bare m-ZrO2(-111) surface, surface Zr atom (bonded to 5 O, and to F of the adsorbate; 1.0 Å below the adsorbate-free surface's top heavy atom) beside reacted NF3 (split into NO (with O from the slab, with no bond to the surface) and 3 × F (on Zr)), coverage 0.75 per nm² | r²SCAN+rVV10 (remark: other products may be lower) | shortest Zr–O bond length 1.99 angstrom | longest Zr–O bond 2.17 angstrom | zirconium–fluorine bond distance to the adsorbate 2.18 angstrom